{"formula": "PrIrGe", "sg": "No. 129", "xc": "r²SCAN", "remark": "4f moments left out", "total magnetic moment per atom [μ_B/atom]": 0.0}
{"formula": "SrLaScZrO6", "sg": "No. 7", "xc": "r²SCAN", "total magnetic moment per atom [μ_B/atom]": 0.0}
{"formula": "Pt3ZnGa2", "sg": "P4/mmm", "xc": "r²SCAN", "total magnetic moment per atom [μ_B/atom]": 0.0}
{"formula": "Mo4Cr4Mn4Si23", "sg": "C2", "xc": "r²SCAN", "total magnetic moment per atom [μ_B/atom]": 0.0}